Calculated properties

- MoO2F adsorbed on Mo(321): r2SCAN+rVV10//rev-vdW-DF2 (remark: the same calculation in rev-vdW-DF2 missed its lab check on binding energies) harmonic free energy of adsorption at 10 Pa (200 °C) -5.19 eV, harmonic free energy of adsorption at 10 Pa (300 °C) -4.89 eV, harmonic free energy of adsorption at 10 Pa (400 °C) -4.60 eV
- Ru(cymene)(chd) adsorbed on Ru(10-15), chd: 1,3-cyclohexadiene, cymene: p-cymene: rev-vdW-DF2 (remark: this method missed its lab check on binding energies) harmonic free energy of adsorption at 10 Pa (200 °C) -4.28 eV, harmonic free energy of adsorption at 10 Pa (300 °C) -3.97 eV, harmonic free energy of adsorption at 10 Pa (400 °C) -3.66 eV
- Si3H8 on tetragonal MoSi2(112) with Si termination: rev-vdW-DF2 (remark: this method missed its lab check on binding energies) harmonic free energy of adsorption at 10 Pa (200 °C) 0.68 eV, harmonic free energy of adsorption at 10 Pa (300 °C) 0.92 eV, harmonic free energy of adsorption at 10 Pa (400 °C) 1.16 eV